Crystal; Case; Method; Remark; d_min(O-Ta) at the O solute [angstrom]; d_min(O-Rh) at the O solute [angstrom]; d_min(O-N) at the O solute [angstrom]; Q_Bader(O solute) [e]; Hirshfeld-projected local moment on the O impurity atom [μ_B]; Volume of the Voronoi polyhedron around the O solute [Å³]
O at the coincidence interface of Rh(111) with Ta-terminated WC-type TaN(0001); most stable site, one solute atom per 1.00 nm², matched at 16:13 surface cells, rotated by 13.9°, TaN strained by 1.5% and 1.5%; r²SCAN; an idealized interface, with no sites tried inside the TaN; 1.99; 2.56; 2.64; -1.24; 0.00; 10.9